compound  system  functional  remark  result
perovskite SrTiO3 with 4 Ba for Sr in 8 formula units  one quasi-random cell, (110) film at -2% biaxial strain, space group Ama2  r2SCAN+rVV10  not checked against measurements; for one orientation of the dopants  mean Sr–X distance (X = bonded atom) 2.737 Å; smallest nearest-neighbor distance around Sr 2.679 Å; effective number of nearest neighbors around Sr 11.8; largest deviation of Sr from its ideal lattice site 0.10 Å; mean Ba–X distance (X = bonded atom) 2.788 Å; smallest nearest-neighbor distance around Ba 2.733 Å
bismuth- and potassium-codoped perovskite SrHfO<sub>3</sub>, 1 Bi and 1 K for Sr per 8 formula units  most stable of the arrangements considered, mechanically free, symmetry Pm  r2SCAN+rVV10  not checked against measurements  mean Sr–X distance (X = bonded atom) 2.680 Å; smallest nearest-neighbor distance around Sr 2.499 Å; effective number of nearest neighbors around Sr 8.2; largest deviation of Sr from its ideal lattice site 0.21 Å; mean Bi–X distance (X = bonded atom) 2.492 Å; smallest nearest-neighbor distance around Bi 2.394 Å